DFT results

Task: estimate the evGW0@PBEsol result for 6H-SiC (P6$_3$mc) (+1.6% equibiaxial strain in (0001)).
Answer: calculated lowest direct bandgap 4.137 eV
Experimentally, unstrained SiC (3C, F-43m) has a smallest direct gap of 5.8 eV (X5v-X1c critical point transition, assigned with band calculation, reflectivity).

Task: estimate the HSE06 hybrid DFT result for orthorhombic ordered Mg$_{0.5}$Zn$_{0.5}$Te (Pmc2$_1$).
Answer: calculated lowest direct bandgap 2.520 eV

Task: estimate the HSE06 hybrid DFT result for tetragonal Li$_2$InBr$_3$ (P-4m2) (4 GPa).
Answer: calculated lowest direct bandgap 3.835 eV

Q: What does HISS give for monoclinic ordered Cs$_{0.5}$Rb$_{0.5}$AuTeSe$_2$ (C2) (+1% strain along [100], no Poisson relaxation)?
A: The calculated lowest direct bandgap is 2.291 eV.

Q: What does r2SCAN meta-GGA give for tetragonal MgIn$_2$GeN$_4$ (I-42m)?
A: The calculated lowest direct bandgap is 1.243 eV.

Task: estimate the optB88-vdW result for Sn2TiS3Se3 (P3m1).
Answer: calculated lowest direct bandgap 0.373 eV

Task: estimate the Hartree-Fock result for monoclinic ordered In$_{0.5}$Al$_{0.25}$Ga$_{0.25}$As$_{0.5}$Sb$_{0.5}$ (Pm) (-3% equibiaxial strain in (001)) (remark: doubtful).
Answer: calculated lowest direct bandgap 5.563 eV

Task: estimate the r2SCAN+D4 result for K6Cu2IBr3 (C2) (on the lattice of K6Au2IBr3).
Answer: calculated lowest direct bandgap 2.592 eV

Task: estimate the r2SCAN0 result for cubic Mg$_4$Se$_3$O (P-43m) (at the lattice parameters of Mg$_4$Te$_3$O).
Answer: calculated lowest direct bandgap 2.774 eV

Q: What does DD-RSH-CAM give for MgHgS2 (R-3m) (-0.5% biaxial strain in the (0001) plane)?
A: The calculated lowest direct bandgap is 3.388 eV.

Q: What does HSE06 hybrid DFT give for Mg7Se2Te5 (R3m)?
A: The calculated lowest direct bandgap is 2.711 eV and the direction-averaged hole mass m$_h$ (harmonic mean) is 0.581 mₑ.

Task: estimate the RS-DDH result for rhombohedral Ca$_2$LaNbO$_6$ (R3) (16 GPa).
Answer: calculated lowest direct bandgap 6.139 eV